Simulation summary

An In atom (with a share of the trapped electrons; neighbours O at 2.09, 2.19 and 2.26 Å; nearest metal Ga at 2.71 Å; 2.02 Å from the defect) at an O vacancy holding one H (charge -1; as H on metal; the missing O was bonded to 4 In; nearest metals In at 2.0 Å, In at 2.5 Å, In at 2.5 Å, Ga at 2.7 Å and In at 3.2 Å) in amorphous In-Ga-Zn oxide (In:Ga:Zn = 10:1:1) was studied in r2SCAN ΔSCF (remark: not checked against measurements; a learned potential made the glass; it may ionize in a larger cell; metals trap two of the electrons, and in HSE06 such forms are almost never as stable as charge +1; includes a lasting rearrangement of the glass; without the cell's charged background, about 0.2 eV higher per unit of positive charge), where its core-level In 3d binding-energy shift (relative to its element's mean in the defect-free film) equals -0.53 eV. the fifth transition state in the aqueous cleavage of the Si-O bond of SiF3-OAl(OH)3⁻ (a cluster model of a silicate of Al) by water (3 further explicit waters, in pure water, associative path; at this point: H transfer) was studied in ωB97M-V/SMD//B3LYP-D4, where its Si-O Wiberg bond order (bond to the leaving group) equals 0.41, its intrinsic atomic orbital charge on the central Si equals 1.95 e and its intrinsic atomic orbital charge on the leaving O equals -0.85 e. The Sn-W pair (Sn_Hf–W_Hf) in monoclinic hafnia (charge +1, spin 1/2, about C1 symmetry, nucleus: Hf with 7 O at 2.03 to 2.24 Å, 3.29 Å from the atom with the most spin) was studied in DD-PBE0 on HSE06 geometries (remark: hardly checked against measurements for such a metal; the isotropic part lacks core polarization), where its isotropic ¹⁷⁷Hf hyperfine coupling a equals 6.51 MHz and its axial ¹⁷⁷Hf hyperfine coupling b (A∥ = a + 2b) equals 0.38 MHz. Within HSE06 on r2SCAN geometries, an O atom (bonded to 3 Ga at 1.84 to 2.00 Å) in non-crystalline Ga-Zn oxide of metal composition Ga:Zn = 5:1 (defect-free, quenched sample 5) (remark: such values missed their lab check; a learned potential made the glass) is found to have a quadrupole coupling C_Q of ¹⁷O of 5.70 MHz. Within r2SCAN, N on P's site next to a vacancy of P in zinc-blende GaP (space group F-43m) (charge -1) (remark: such values missed their lab check, which had only other elements; one k-point can split like atoms by about 0.3 eV) is found to have an initial-state P 2p binding-energy shift from the perfect crystal (one atom 3.1 Å from the defect's centre) of -0.20 eV, an initial-state P 2p binding-energy shift from the perfect crystal (mean over 2 atoms 3.3 Å from the defect's centre) of -0.41 eV, an initial-state Ga 2p binding-energy shift from the perfect crystal (one atom 3.8 Å from the defect's centre) of 0.11 eV, an initial-state Ga 2p binding-energy shift from the perfect crystal (one atom 3.9 Å from the defect's centre) of 0.03 eV, an initial-state Ga 2p binding-energy shift from the perfect crystal (one atom 4.1 Å from the defect's centre) of -0.45 eV and an initial-state P 2p binding-energy shift from the perfect crystal (one atom 4.2 Å from the defect's centre) of -0.25 eV. Within r2SCAN+rVV10, Mg-substituted polar orthorhombic ZrO2 with Mg on 6.25% of cation sites and 3.12% of the O sites vacant to compensate it ((001) film at 0% biaxial strain, one quasi-random Zr30Mg2O62 cell, uniform polarization reversal with the polar and spacer layers swapping roles) (remark: the polar phase is strongly distorted) is found to have a mean travel of the anions relative to the cations of 0.439 Å and an effective charge of an anion over its travel of -1.98 e. a Ga2SeTe bilayer of GaSe-type layers in AbbA BaaB stacking, the lower layer Se-Ga-Ga-Te and the upper Te-Ga-Ga-Se from the bottom (sites lettered from the bottom, anions in capitals) was studied in HSE06 on r2SCAN+rVV10 geometries (remark: not checked against measurements), where its theoretical band gap equals 1.9 eV. Within harmonic transition-state theory on RPBE//rev-vdW-DF2, the reaction SiH3CH3* → SiH2CH3* + H* on Si-terminated CoSi2(111) precovered with 3.4 (EtCp) per nm² (1.49 nm² cell) (remark: the layer has a lower arrangement that the search missed; the barrier may be too high, as the path starts above the reactants' lowest state; the reactant is unbound in this method, so this means little) is found to have a log10 of the forward rate constant in s⁻¹ (200 °C) of -10.0, a log10 of the forward rate constant in s⁻¹ (300 °C) of -6.3 and a log10 of the forward rate constant in s⁻¹ (400 °C) of -3.8. Within r2SCAN+rVV10, a single Os adatom on Rh(100) (remark: the program warned about an electronic state) is found to have a distance to the nearest Rh atom (at the easiest hop's saddle) of 2.30 Å, a height above the clean surface's outermost atom (at the easiest hop's saddle) of 1.76 Å, a Bader charge (at the easiest hop's saddle) of 0.10 e and a magnitude of its Hirshfeld spin moment (at the easiest hop's saddle) of 2.29 μB. Within BEEF-vdW on rev-vdW-DF2 geometries, an ordered monolayer of the carboxylic acid C13H23F3O2 (R-COOH → RCOO* + H*, R = 12,12,12-trifluorododecyl, H* on a surface anion) on bare rutile TiO2(110) (remark: not checked against measurements; sensitive to the slab's thickness; a small difference, which magnifies errors) is found to have a reaction energy per added molecule (on going from 2.61 to 3.49 per nm², negative if favourable) of -1.9 eV. Within r2SCAN, a Zn atom (bonded to 4 O at 1.94 to 2.17 Å) in non-crystalline In-Zn oxide of metal composition In:Zn = 1:3 (defect-free, quenched sample 5) (remark: such values missed their lab check; a learned potential made the glass) is found to have a quadrupole coupling C_Q of ⁶⁷Zn of 26.6 MHz and a field-gradient asymmetry η of 0.25. Within r2SCAN, an O atom (bonded to 1 In and 3 Zn; 3.30 Å from the defect) at an O vacancy holding one H (charge -1; as H on metal; the missing O was bonded to 1 In, 1 Ga and 2 Zn; nearest metals In at 1.7 Å, Zn at 2.1 Å, Zn at 2.2 Å, Ga at 2.6 Å and Ga at 3.5 Å) in amorphous mixed oxide of indium, gallium and zinc in the atomic proportions 1:1:2 (remark: such values missed their lab check; a learned potential made the glass; metals trap two of the electrons, and in HSE06 such forms are almost never as stable as charge +1) is found to have a quadrupole coupling C_Q of ¹⁷O of -3.48 MHz and a field-gradient asymmetry η of 0.85. Within ωB97M-V//r2SCAN+rVV10, the etch reaction 1/2 La2O3(s) + 3 HCl(g) + CO(g) → LaCl3(CO)(g) + 1.5 H2O(g) of bulk La2O3 crystal (space group P-3m1) (remark: only r2SCAN+rVV10 has a lab check's verdict) is found to have an overall reaction energy per atom removed of 0.19 eV. Within r2SCAN, the indium vacancy near the interface between Al2O3 and As-terminated In0.5Ga0.5As(001) (8.4 Å into the In0.5Ga0.5As from interface 2, the lower As-terminated (001) face of In0.5Ga0.5As against Al2O3, at a site bonded to 4 As) (remark: one site in one model; a metastable level in HSE06; a broken-symmetry spin state; the same calculation in HSE06 missed its lab check) is found to have a transition level above valence band of In0.5Ga0.5As (-1/-2) of 0.17 eV. Within r2SCAN+rVV10, wurtzite ZnO with 33.3% Mn on the cation sublattice (stress-free, one quasi-random Zn32Mn16O48 cell) (remark: an electronic state is unsure) is found to have a density of 5.307 g/cm³. Within RPBE on r2SCAN geometries, Sb at the Ni position (Sb_Ni) in nickel monoaluminide (space group Pm-3m) (remark: not checked against measurements; may not be converged with the cell's size) is found to have a solution energy (against bulk Sb and bulk Ni) of 3.87 eV. a single Pd adatom on Al(100) was studied in r2SCAN+rVV10 (remark: this method missed its lab check on barriers; the adatom is partly embedded, or the surface buckles under it), where its hopping diffusion barrier in the easiest direction equals 1.337 eV. The reaction C2H5* + H* → C2H6(g) (recombinative desorption) at two bonded surface atoms (Al-C2H5 and Sb-H) on otherwise clean AlSb(110) surface (1.61 nm² cell) was studied in RPBE//r2SCAN+rVV10 (remark: r2SCAN+rVV10 missed its lab check on barriers), where its activation barrier equals 1.10 eV and its reverse barrier (from the adsorbed products) equals 1.60 eV. Within harmonic transition-state theory on RPBE//rev-vdW-DF2, the reaction HfHCpCl* → HfCpCl* + H* on Hf/N-terminated HfN(100) is found to have a log10 of the forward rate constant in s⁻¹ (200 °C) of 2.9, a log10 of the forward rate constant in s⁻¹ (300 °C) of 4.7, a log10 of the forward rate constant in s⁻¹ (400 °C) of 6.0 and a log10 of the backward rate constant in s⁻¹ (300 °C, per site at unit coverages) of 8.8. Within HSE06 on r2SCAN geometries, an O atom (bonded to 1 In and 2 Ga at 1.83 to 2.28 Å) in amorphous mixed oxide of indium, gallium and zinc in the atomic proportions 1:2:1 (defect-free, quenched sample 8) (remark: such values missed their lab check; a learned potential made the glass) is found to have a quadrupole coupling C_Q of ¹⁷O of 4.70 MHz. Within PBEsol on HSE06 geometries, the Ga-Cu pair (Ga_Si–Cu_i) in alpha-quartz silicon dioxide (space group P3_221) (charge +1, spin 1/2, about C1 symmetry, nucleus: O with 2 Si at 1.63 to 1.66 Å and 1 Cu at 2.37 Å, 2.37 Å from the atom with the most spin) is found to have an isotropic ¹⁷O hyperfine coupling a of -10.9 MHz, an axial ¹⁷O hyperfine coupling b (A∥ = a + 2b) of -5.45 MHz, a quadrupole coupling eQVzz/h of ¹⁷O of -4.56 MHz and a net spin on the atom (in its Voronoi cell) of 0.030 electrons. Within RPBE, C diffusing along a symmetric Σ5 (210)[001] tilt boundary in BCC tungsten (remark: the same calculation in r2SCAN missed its lab check) is found to have a migration barrier of the interstitial C (along [1-20]) of 1.87 eV. Within r2SCAN+rVV10 with HSE06 band edges, Rh at the Al position (Rh_Al) in Al4AsSb3 (space group P-43m) (an ordered alloy) (remark: a lower state may be missing; such peaks were too low in GaN) is found to have an emission peak if radiative (electron capture at charge +1) of 0.83 eV. aqueous-phase scission of the niobium–oxygen bond in NbO(OH)2-ONbO(OH)2 (a molecular model for Nb2O5) by the F⁻ ion (3 further explicit waters, etchant at 1 mol/L, a path on which the metal first binds the new group) was studied in B3LYP-D4/C-PCM (remark: this method missed its lab check; rough, as its top isn't a saddle; the metal has fewer neighbors than in many solids, so may react far more easily than its film; the metal may hold too few waters; ωB97M-V's barriers on metals are below measured ones; forms with a further bridge, which can be much lower, were left out), where its Gibbs energy rise at 25 °C (between the two points that set ωB97M-V's barrier) equals 41.1 kJ/mol.